## fluorinated monoclinic HfO2(-111) with a surface F density of 18.3 × 10¹⁴ cm⁻², O atom (bonded to 2 O) of intact adsorbed O3, coverage = 0.76/nm2
HSE06 ΔSCF on r²SCAN+rVV10 geometries results
remark: its lab check passed, but had no case like this; the surface is metastable, as it has a lower form; less sure, as electrons probably drifted into a level that the hole pulls down; functionals disagree widely
core-level O 1s binding energy (from the vacuum level of the adsorbate-free surface, calibrated to one measured line): 546.02 eV
core-level O 1s binding-energy shift (relative to the substrate's own line): 8.07 eV